First-principles data

At the SevenNet-0 (machine-learned potential) level, Rb$_{2}$TeO$_{2}$F$_{4}$ in I4/m, No. 87 (uniaxial strain ∥ [100]: -2.25%) shows an E$_{strain}$ of 0.436 meV/atom and a uniaxial stress (+ tensile, − compressive) of -0.295 GPa.

At the OFR2 level, InAl3P4 in Amm2 (-2% biaxial strain in the (100) plane) shows an E$_{strain}$ of 8.679 meV/atom and a mean in-plane normal stress in the tension-positive convention of -3.343 GPa.

According to PBEsol, tetragonal KNbO$_{3}$ ([110]–[001] shear strain: +3.6%) has an E$_{strain}$ of 3.250 meV/atom and a shear stress σ$_{s}$ of 2.853 GPa.

According to MACE-MPA-0 (machine-learned potential), Ga$_{4}$NP$_{3}$ in P3m1, No. 156 (uniaxial strain ∥ [1$\bar{1}$00]: -1%) has an E$_{strain}$ of 0.580 meV/atom and a uniaxial stress (+ tensile, − compressive) of -1.012 GPa.

At the PBEsol level, Hg$_{3}$Zn$_{5}$S$_{6}$Te$_{2}$ in P3m1, No. 156 (uniaxial strain ∥ [0001]: +1%) shows an E$_{strain}$ of 0.659 meV/atom and a uniaxial stress (+ tensile, − compressive) of 0.902 GPa.

At the r2SCAN level, Sr$_{2}$Rh$_{2}$GeSi in P4mm, No. 99 (-3% equibiaxial strain in (001), other strain components zero) (remark: doubtful) shows an E$_{strain}$ of 24.77 meV/atom.

According to EAM (force field), FePtNi$_{14}$ in Amm2, No. 38 (-1.5% biaxial strain parallel to (100)) has an E$_{strain}$ of 6.414 meV/atom and a mean in-plane normal stress in the tension-positive convention of -6.408 GPa.

According to GAM, CdHg3S4 in R3m (-1.2% uniaxial strain along [11-20]) has an E$_{strain}$ of 0.675 meV/atom and a uniaxial stress (+ tensile, − compressive) of -0.542 GPa.